Calculated properties

dissociation of adsorbed CH3C(O)CC(CH)O into adsorbed CH2C(O)CC(CH)O and H on Mo(110) by harmonic transition-state theory on optB88-vdW//rev-vdW-DF2 (remark: the same calculation in rev-vdW-DF2 missed its lab check on barriers) → log10 of the forward rate constant in s⁻¹ at 200 °C 4.2, log10 of the forward rate constant in s⁻¹ at 300 °C 5.7, log10 of the forward rate constant in s⁻¹ at 400 °C 6.7, log10 of the reverse rate constant in s⁻¹ at 300 °C, per site at unit coverages 5.2
the reaction Ru(C2H5)Cp(CO)* → RuCp(CO)* + C2H5* on Ru(10-15) by harmonic transition-state theory on optB88-vdW//rev-vdW-DF2 (remark: the same calculation in rev-vdW-DF2 missed its lab check on barriers; the barrier may be far too high, as the path may not begin at the reactant's lowest pose) → log10 of the forward rate constant in s⁻¹ at 200 °C 6.9, log10 of the forward rate constant in s⁻¹ at 300 °C 8.1, log10 of the forward rate constant in s⁻¹ at 400 °C 9.0, log10 of the reverse rate constant in s⁻¹ at 300 °C, per site at unit coverages 2.6